DFT (r2SCAN) gives V_O defect in the interface region of a-Al₂O₃ on a-In₃GaZn₂O₈ (distance to interface 1 = 0.1 Å, in a-In₃GaZn₂O₈, nearest neighbors 1 × Al, 1 × Ga, 1 × In) (remark: one site in one model; a lower structure may be missing; the same calculation in HSE06 missed its lab check) an effective electron correlation energy, U_eff, of the defect in charge state +1 of -1.04 eV.